Computed values

At the GGA-PBEsol level, the band of the Hf-O stretch of OH bonded to Hf (mixed with the motion of the slab's own bonds; the higher in wavenumber of 2 such; one mode per cell) at the reacting site after the step Hf-O-H* + SiH(NMe2)3 → Hf-O-SiH(NMe2)2* + HNMe2 (earlier: HfCl4 binds at O-H and loses Cl as HCl, then H2O replaces the grafted group's Cl with OH, releasing HCl (three times)) on Q³ α-cristobalite SiO2(101) surface (4.9 SiOH nm⁻²) (slab model with a cell area of 1.6 nm²) (remark: not checked against measurements; the product may have lower forms; less sure, as it couples to atoms that were held) shows an infrared intensity per cell for polarization perpendicular to the surface of 19 km/mol.